Q: What does r2SCAN-D4//PBE0-D3(BJ) give for the gas-phase reaction GaF3(NHMe2) → GaF3 + HNMe2 (remark: this method missed its lab check)?
A: The bond dissociation enthalpy at 298 K is 179.3 kJ mol⁻¹.